Computed values

formula  functional  remark  result
loss of one H atom from adsorbed CHCHCCHCHO to the Ru(0001) surface, leaving CCHCCHCHO* and H*  rev-vdW-DF2  this method missed its lab check  E_TS − E_IS, with the adsorbed reactant as initial state 0.36 eV
the reaction MoCl5* → MoCl4* + Cl* on Mo(110)  rev-vdW-DF2  this method missed its lab check; the path may rise further; it probably has a faster way to split; only an estimate, as no saddle converged; further bonds break past the saddle; the top lies below the separated reactants or products  E_TS − E_IS, with the adsorbed reactant as initial state -0.02 eV; TS energy vs. gas-phase reactant -6.35 eV